Simulation summary

Task: estimate the PBEsol result for a film, in (10-11) orientation, of Al2Ni2Co (slab thickness of about 9 Å, surface indexed in the ordered cell) (remark: doubtful).
Answer: DOS spin polarization near EF -11.08 %

Task: estimate the MS-B86bl result for a (110) slab of orthorhombic CuPd3Fe (Cmcm, no. 63) (film 7.6 angstroms in thickness) (remark: doubtful).
Answer: DOS spin polarization near EF -39.45 %